Simulation summary

Within r2SCAN+rVV10//rev-vdW-DF2, SiC on Al/Sc-terminated Al3Sc(111) (remark: the same calculation in rev-vdW-DF2 missed its lab check) is found to have a formation energy relative to CH4(g), SiH4(g) and H2(g) of 2.07 eV.